Computed values

BLYP run on V2Hf2SiGe (space group No. 65) finished: near-Fermi-level density of states (DOS, window half-width ≈ 0.4 eV) = 0.605 states/eV per atom